Crystal  Symmetry  Case  Theory  Remark  Result
a bilayer of α-In2Se3 (fourfold side up) on α-In2Se3 (fourfold side down) sliding from AbBcA BaCcB to AbBcA CbAaC stacking  -  under a vertical pressure of 1 GPa, sites lettered from the bottom, anions in capitals  optB86b-vdW  not checked against measurements; a layer's own planes slip at some shifts, so it may keep its form only by symmetry  fixed lattice constant (a = a_monolayer) 4.047 Å; change in the electrostatic potential jump, upper minus lower vacuum -80.6 mV; switchable vertical polarization in 2D (half the absolute difference in areal dipole density between the two states) 0.357 pC/m
(101) Ni2Si surface  Pnma  outer planes as cut: Si/Ni/Ni/Si at depths of 0.0/0.3/1.1/1.4 Å, axes: 5.0 × 3.7 × 7.0 Å  RPBE//rev-vdW-DF2  not checked against measurements  γ_surf (at mid-range chemical potentials) 2.01 J/m²
clean Si0.75Ge0.25(001)-(2×1) strained to Si (−1.0%)  -  reaction BH3(g) → BH2* + H* (dissociative adsorption; BH2 goes to the Ge atom and H to the Si atom) at the two atoms of one dimer (bare Si and bare Ge), 2.36 nm² cell  RPBE//r²SCAN+rVV10  r2SCAN+rVV10 missed its lab check on barriers; one random arrangement of the alloy; other bonds change too  reverse activation energy 0.10 eV
an NbOI2-type monolayer of NbOBr2  -  at +4% strain along the metal-oxygen chain axis with the other axis held, in a form with no polar shift, on the polar form's lattice  r²SCAN  not checked against measurements  E_tot − E_tot(polar) 412.80 meV per 8-atom cell
amorphous 4:2:3 indium-gallium-zinc oxide  -  O vacancy (charge +1; the missing O was bonded to 1 In and 2 Ga; nearest metals Ga at 1.8 Å, In at 1.9 Å, Ga at 2.9 Å, In at 3.0 Å and Zn at 3.3 Å)  LAK on r²SCAN geometries  not checked against measurements; a learned potential made the glass; this form is never the stable one in HSE06  standard deviation of the complete electron paramagnetic resonance line shape from hyperfine coupling to indium, gallium and hydrogen nuclei 280.8 mT; standard deviation of the complete electron paramagnetic resonance line shape from hyperfine coupling to all indium, gallium and hydrogen nuclei but the single largest contributor 27.3 mT; fractional spin participation ratio in a supercell of approximately 170 atoms 0.051
Al(N(CH3)2)2Cp adsorbed on Al-terminated RuAl(100)  -  -  rev-vdW-DF2  -  minimum Al-Al bond length between adsorbate and surface 2.42 Å; shortest Al-Ru distance (adsorbate Al, surface Ru) 2.60 Å; shortest N-Al distance (adsorbate N, surface Al) 2.11 Å; shortest C-Al distance (adsorbate C, surface Al) 2.11 Å; aluminum–nitrogen bond length in the adsorbate 1.95 Å; carbon–nitrogen bond length in the adsorbate 1.48 Å
Cl atom loss from gaseous HfFCl2 to form HfFCl  -  -  r²SCAN-D4//ωB97X-D3(BJ)  not checked against measurements  bond dissociation energy (BDE) at 0 K 5.43 eV
amorphous SiO2 with 4.1 Si-CH3 per nm²  -  etch step (*O)3Si(CH3) + HF(g) + H2O(g) → (*O)3SiF + CH4(g) + H2O(g) (HF replacing CH3, with H2O as the proton's relay), at a site where one Si atom starts bonded to O at 1.62, O at 1.64, O at 1.67, C at 1.85 Å, 1.45 nm² cell  RPBE//r²SCAN+rVV10  r2SCAN+rVV10 missed its lab check on barriers; a lower path may exist; may include the release of crowding strain; one patch of a glass that a learned potential made; one site of one small amorphous model  intrinsic activation energy (relative to the adsorbed reactant) 2.46 eV; transition-state energy relative to the separated reactants 2.04 eV; reverse barrier from the adsorbed products 3.64 eV
gas-phase dissociative ionization e⁻ + MoMeCl5 → MoMeCl4 + Cl⁺ + 2 e⁻  -  -  r²SCAN-D4//ωB97X-D3(BJ)  not checked against measurements  thermochemical threshold at 0 K 14.59 eV
pseudomorphic In0.5Al0.5As on In0.5Ga0.5As(001)  -  mean line of the regular Al atoms inside the In0.5Al0.5As in a stack  r²SCAN ΔSCF on HSE06 geometries  one small model of the interface; the alloy is an ordered stand-in  Al 2p line position on the binding-energy scale (In0.5Ga0.5As VBM at zero, calibrated to one measured line) 73.57 eV
the gas-phase reaction Ba(OiPr)2 → Ba(OH)(OiPr) + propene  -  -  ωB97M(2)//PBE0-D3(BJ)  not checked against measurements  one-step activation enthalpy at 298 K 254.9 kJ/mol
β-Si3N4(0001) with 6.0 NH2 and 6.0 NH per nm²  -  band of the Si-N stretch of NH2 bonded to Si (mixed with the motion of the slab's own bonds; one mode per cell) at the reacting site before the step N-H* + SiH3(NiPr2) → N-SiH3* + HNiPr2, 1.5 nm² cell  rev-vdW-DF2  -  d_avg of the bonds involved in the stretching mode 1.741 Å
CNH adsorbed on Sc/Si-terminated ScSi(010) (axes c < a < b)  -  -  rev-vdW-DF2  this method missed its lab check  formation energy referenced to gas-phase CH4, NH3 and H2 1.42 eV
the gas-phase reaction WF6 + SiH3NHSiH3 → W(N(SiH3)2)F5 + HF  -  second reactant: a molecular model of an imide bridge; surface modeled: silicon nitride  PBE0-D3(BJ)//ωB97X-D3(BJ)  not checked against measurements  activation enthalpy at 298 K relative to the separated reactants on the singlet surface 102.1 kJ/mol
dissociation of adsorbed SiHCl3 into adsorbed SiHCl2 and Cl on Ru(0001)  -  -  harmonic transition-state theory on RPBE//rev-vdW-DF2  it probably has a faster way to split; the saddle is mainly another motion than the bond's breaking; further bonds break past the saddle; the reactant is unbound in this method, so this means little  log10 of the rate constant of the forward reaction in s⁻¹ at 200 °C 9.8; log10 of the rate constant of the forward reaction in s⁻¹ at 300 °C 10.2; log10 of the rate constant of the forward reaction in s⁻¹ at 400 °C 10.6
La/Ta co-doped tetragonal Hf0.5Zr0.5O2 (P42/nmc) with 12.5% La and 12.5% Ta on the cation sites  -  stress-free, one quasi-random Hf12Zr12La4Ta4O64 cell  r²SCAN+rVV10  the tetragonal cell is distorted, and is tetragonal only on average; the atoms moved further after the cell was relaxed, which leaves some stress  mean Born charge of lanthanum 4.29 e; mean Born charge of hafnium 5.32 e; mean Born charge of zirconium 5.41 e; mean Born charge of tantalum 6.09 e; mean Born charge of oxygen -2.66 e